First-principles data

Mn2FeSi in F-43m, #216 by DFT (PBEsol) (remark: doubtful) -> bulk modulus B 255 GPa
NbMoSe4 in Pm by r2SCAN+D3(BJ) -> bulk modulus B 50 GPa
Li2BaSnSTeSe2 in Cm, #8 by MACE-MPA-0 (machine-learned potential) -> bulk modulus B 27 GPa
Mg3Cd2ZnSe6 in P3m1, #156 by SG4 -> bulk modulus B 51 GPa
Rb2Ga2As2O in C2/m by MACE-MPA-0 (machine-learned potential) -> bulk modulus B 28 GPa
YbPd2Pt in P4/mmm by DFT (PBEsol) -> bulk modulus B 153 GPa
Co4Ni3Ga in I4/mmm, #139 by MACE-MPA-0 (machine-learned potential) -> bulk modulus B 190 GPa
ZnZrF6 in R-3m, #166, on the lattice of CdZrF6 by DFT (PBEsol) -> bulk modulus B 38 GPa